DFT results

Crystal  Symmetry  System  Functional  Result
AuCu8  I4/mmm, tetragonal  -  r²SCAN  elastic tensor component C33 200.9 GPa; elastic tensor component C44 79.50 GPa; Poisson's ratio (Hill) 0.353; longitudinal wave velocity of the polycrystalline aggregate 4.663 km/s; transverse sound velocity v_t of the polycrystalline aggregate 2.222 km/s; θ_D from elastic constants 323.6 K
Ti4CoGa3  P4/mmm  -  GGA-PBEsol  elastic tensor component C33 205.2 GPa; elastic tensor component C44 69.46 GPa; Poisson's ratio (Hill) 0.304; longitudinal wave velocity of the polycrystalline aggregate 5.833 km/s; transverse sound velocity v_t of the polycrystalline aggregate 3.098 km/s; θ_D from elastic constants 422.9 K
Ba2Al2O5  P4/mmm, tetragonal  -  GGA-PBEsol  elastic tensor component C33 251.5 GPa; elastic tensor component C44 83.14 GPa; Poisson's ratio (Hill) 0.264
TlInF6  R-3, rhombohedral  in the BiInF6 lattice  r²SCAN  elastic tensor component C33 60.83 GPa; elastic tensor component C44 31.80 GPa; transverse sound velocity v_t of the polycrystalline aggregate 1.733 km/s; θ_D from elastic constants 219.7 K
ZrNbInC  P-3m1, trigonal  -  GGA-PBEsol  elastic tensor component C33 257.2 GPa; elastic tensor component C44 97.63 GPa; Poisson's ratio (Hill) 0.229; longitudinal wave velocity of the polycrystalline aggregate 6.020 km/s; transverse sound velocity v_t of the polycrystalline aggregate 3.570 km/s; θ_D from elastic constants 461.0 K
Nb8Pb  I4/mmm  -  r²SCAN  elastic tensor component C33 235.2 GPa; elastic tensor component C44 46.27 GPa; Poisson's ratio (Hill) 0.408; longitudinal wave velocity of the polycrystalline aggregate 4.650 km/s; transverse sound velocity v_t of the polycrystalline aggregate 1.833 km/s; θ_D from elastic constants 232.8 K
NbRu2Al3  P4/mmm  -  GGA-PBEsol  elastic tensor component C33 263.5 GPa; elastic tensor component C44 125.8 GPa; Poisson's ratio (Hill) 0.269; longitudinal wave velocity of the polycrystalline aggregate 6.689 km/s; transverse sound velocity v_t of the polycrystalline aggregate 3.760 km/s; θ_D from elastic constants 513.8 K
WTa5Ag2  P-4m2, tetragonal  -  r²SCAN  elastic tensor component C33 389.9 GPa; elastic tensor component C44 21.88 GPa; Poisson's ratio (Hill) 0.384; longitudinal wave velocity of the polycrystalline aggregate 4.185 km/s; transverse sound velocity v_t of the polycrystalline aggregate 1.815 km/s; θ_D from elastic constants 235.5 K
Al4P3Bi  I-42m, tetragonal  in the Ga4P3Bi lattice  GGA-PBEsol  elastic tensor component C33 110.4 GPa; elastic tensor component C44 50.52 GPa; Poisson's ratio (Hill) 0.286; longitudinal wave velocity of the polycrystalline aggregate 5.835 km/s; transverse sound velocity v_t of the polycrystalline aggregate 3.193 km/s; θ_D from elastic constants 375.7 K
KLi2IrH6  P-3m1  -  SG4  elastic tensor component C33 75.69 GPa; elastic tensor component C44 1.61 GPa; Poisson's ratio (Hill) 0.300
Hf2VB6  P6/mmm, hexagonal  -  r²SCAN  elastic tensor component C33 414.4 GPa; elastic tensor component C44 237.4 GPa; Poisson's ratio (Hill) 0.165; longitudinal wave velocity of the polycrystalline aggregate 7.761 km/s; transverse sound velocity v_t of the polycrystalline aggregate 4.916 km/s; θ_D from elastic constants 767.0 K
Sr2SeI2  R-3m, rhombohedral  in the Sr2TeI2 lattice  PBEsol+D3(BJ)  elastic tensor component C33 14.63 GPa; elastic tensor component C44 5.82 GPa; Poisson's ratio (Hill) 0.206
W4MoGe3  I4/mcm, tetragonal  -  r²SCAN  elastic tensor component C33 382.2 GPa; elastic tensor component C44 90.10 GPa; Poisson's ratio (Hill) 0.320; longitudinal wave velocity of the polycrystalline aggregate 5.197 km/s; transverse sound velocity v_t of the polycrystalline aggregate 2.672 km/s; θ_D from elastic constants 360.8 K
Na2MgSnCl6  R3  -  GGA-PBEsol  elastic tensor component C33 41.24 GPa; elastic tensor component C44 14.41 GPa; Poisson's ratio (Hill) 0.337; longitudinal wave velocity of the polycrystalline aggregate 4.108 km/s; transverse sound velocity v_t of the polycrystalline aggregate 2.039 km/s; θ_D from elastic constants 233.7 K
HfFeSi  P4/nmm, tetragonal  -  HISS  elastic tensor component C33 262.1 GPa; elastic tensor component C44 77.44 GPa; Poisson's ratio (Hill) 0.227; longitudinal wave velocity of the polycrystalline aggregate 5.555 km/s; transverse sound velocity v_t of the polycrystalline aggregate 3.302 km/s; θ_D from elastic constants 442.8 K
1T-HfS2  P-3m1  -  optB88-vdW  elastic tensor component C33 42.54 GPa; elastic tensor component C44 10.80 GPa; Poisson's ratio (Hill) 0.228